Calculated properties

When the (11-20) face of trigonal yttrium lutetium oxide YLuO3 (space group No. 156) (slab thickness = 7.2 Å) is calculated with revPBE (remark: doubtful: it includes the strain energy of another functional's geometry), the surface energy σ is 1.3 J/m^2.

When the (11-20) face of alpha-alane (slab thickness = 11.0 Å) is calculated with PBE (remark: doubtful: it includes the strain energy of another functional's geometry), the surface energy σ is 0.6 J/m^2.

When the (110) face of cubic triiron silicide (space group No. 225) (slab thickness = 5.9 Å) is calculated with PBEsol (remark: doubtful: it includes the strain energy of another functional's geometry), the surface energy σ is 2.6 J/m^2.

We ran r2SCAN on the (11-20) face of trigonal gallium aluminum antimonide Ga2AlSb3 (space group No. 156) (slab thickness = 8.6 Å) (remark: doubtful: it includes the strain energy of another functional's geometry) and found that its surface energy σ is 0.6 J/m^2.